Computed values

MACE-MPA-0 (machine-learned potential) predicts that ordered Rb4PtAs0.5P1.5 (Cm, no. 8) has a transverse speed of sound in a polycrystal of 1.111 km/s and an elastic Debye temperature of 109.3 K.
rigid-ion Morse (force field) predicts that BaSrSnO4 (Cmc21, no. 36) (remark: doubtful) has a transverse speed of sound in a polycrystal of 2.911 km/s and an elastic Debye temperature of 385.8 K.